According to r2SCAN+rVV10, C$_9$H$_7$FO$_2$S (space group P-1, No. 2) has a stiffness coefficient c$_{44}$ of 7.3 GPa, a stiffness coefficient c$_{55}$ of 8.5 GPa, a stiffness coefficient c$_{66}$ of 8.2 GPa, a stiffness coefficient c$_{14}$ of -2.0 GPa, a stiffness coefficient c$_{15}$ of -4.9 GPa and a stiffness coefficient c$_{16}$ of 1.7 GPa. At the r²SCAN level, Li$_4$O$_4$Pb (space group Cmcm, No. 63) shows a stiffness coefficient c$_{11}$ of 147 GPa, a stiffness coefficient c$_{12}$ of 40.5 GPa, a stiffness coefficient c$_{13}$ of 53.9 GPa, a stiffness coefficient c$_{22}$ of 90.3 GPa, a stiffness coefficient c$_{23}$ of 52.5 GPa and a stiffness coefficient c$_{33}$ of 155 GPa. At the r²SCAN level, Cu$_4$SiSr (space group Cmmm, No. 65) shows a stiffness coefficient c$_{44}$ of 47.8 GPa, a stiffness coefficient c$_{55}$ of 55.7 GPa and a stiffness coefficient c$_{66}$ of 29.0 GPa. At the r²SCAN level, CoNiSn$_4$Y$_2$ (space group Pm, No. 6) shows a stiffness coefficient c$_{46}$ of 2.1 GPa. According to r²SCAN, Sr$_2$Zn$_3$ (space group Cmcm, No. 63) has a stiffness coefficient c$_{44}$ of 12.4 GPa, a stiffness coefficient c$_{55}$ of 17.4 GPa and a stiffness coefficient c$_{66}$ of 16.7 GPa. According to r2SCAN+U, La$_2$NiO$_6$Zn (space group C2/m, No. 12) (remark: elastically unstable) has a stiffness coefficient c$_{44}$ of 31.9 GPa, a stiffness coefficient c$_{55}$ of 79.7 GPa, a stiffness coefficient c$_{66}$ of 5.8 GPa, a stiffness coefficient c$_{15}$ of -11.9 GPa, a stiffness coefficient c$_{25}$ of -1.3 GPa and a stiffness coefficient c$_{35}$ of 0.3 GPa. According to r²SCAN, Mg3Au2Ga4 (space group C2/m) has a stiffness coefficient c$_{11}$ of 78.9 GPa, a stiffness coefficient c$_{12}$ of 68.7 GPa, a stiffness coefficient c$_{13}$ of 65.6 GPa, a stiffness coefficient c$_{22}$ of 130 GPa, a stiffness coefficient c$_{23}$ of 64.3 GPa and a stiffness coefficient c$_{33}$ of 85.7 GPa. According to r²SCAN, Hf$_3$ScSi$_4$ (space group Pm, No. 6) has a stiffness coefficient c$_{46}$ of -1.2 GPa. At the r2SCAN+U level, NaNi(SO4)F (space group C2/c) shows a stiffness coefficient c$_{46}$ of 4.8 GPa. According to r2SCAN+rVV10, C7H12N6 (space group P-1) has a stiffness coefficient c$_{45}$ of -7.9 GPa, a stiffness coefficient c$_{46}$ of -1.8 GPa and a stiffness coefficient c$_{56}$ of 3.2 GPa. At the r²SCAN level, Al$_2$InMgSr (space group Imm2, No. 44) shows a stiffness coefficient c$_{11}$ of 90.9 GPa, a stiffness coefficient c$_{12}$ of 27.9 GPa, a stiffness coefficient c$_{13}$ of 25.9 GPa, a stiffness coefficient c$_{22}$ of 86.6 GPa, a stiffness coefficient c$_{23}$ of 23.9 GPa and a stiffness coefficient c$_{33}$ of 107 GPa. At the r²SCAN level, B$_2$CrW (space group I4$_1$md, No. 109) shows a stiffness coefficient c$_{11}$ of 509 GPa, a stiffness coefficient c$_{12}$ of 145 GPa, a stiffness coefficient c$_{13}$ of 181 GPa, a stiffness coefficient c$_{33}$ of 542 GPa, a stiffness coefficient c$_{44}$ of 229 GPa and a stiffness coefficient c$_{66}$ of 265 GPa. According to r²SCAN, Ba6IrPt2Au (space group R3) has a stiffness coefficient c$_{11}$ of 39.7 GPa, a stiffness coefficient c$_{12}$ of 21.7 GPa, a stiffness coefficient c$_{13}$ of 20.8 GPa, a stiffness coefficient c$_{33}$ of 40.5 GPa, a stiffness coefficient c$_{44}$ of 12.7 GPa and a stiffness coefficient c$_{14}$ of -1.0 GPa. According to r²SCAN, Rh$_2$Ta (space group Cmmm, No. 65) has a stiffness coefficient c$_{44}$ of 62.3 GPa, a stiffness coefficient c$_{55}$ of 161 GPa and a stiffness coefficient c$_{66}$ of 173 GPa. At the r²SCAN level, Ca$_2$GaIr$_2$Mg$_3$ (space group Cm, No. 8) shows a stiffness coefficient c$_{44}$ of 46.2 GPa, a stiffness coefficient c$_{55}$ of 22.3 GPa, a stiffness coefficient c$_{66}$ of 30.8 GPa, a stiffness coefficient c$_{15}$ of -4.6 GPa, a stiffness coefficient c$_{25}$ of 3.5 GPa and a stiffness coefficient c$_{35}$ of -4.7 GPa. According to r²SCAN, Ni4RuPt3 (space group C2/m) has a stiffness coefficient c$_{46}$ of 15.1 GPa.